Calculated properties

According to r2SCAN, Mn segregated at the Σ3 (112)[1-10] symmetric tilt grain boundary in fcc Rh (substituting on the most open Rh site, one solute atom per 0.71 nm²) (remark: this method missed its lab check) has an energy of the segregated solute minus that of the solute on a substitutional site in bulk Rh of 0.01 eV.

At the r2SCAN level, fluorine at the coincidence-lattice interface between the (111) face of Rh and the (001) face of TiN (substituting on the most compressed Rh site, one solute atom per 1.00 nm², matched at 16:11 surface cells, rotated by 4.3°, TiN strained by 2.4% and -0.8%) (remark: not checked against measurements; an idealized interface, with no sites tried inside the TiN) shows an energy of the segregated solute minus that of the solute on a substitutional site in bulk Rh of -0.57 eV.